Crystal  Space group  Theory  Volume [Å³ per atom]
RhCd  P213  HSE03  16.9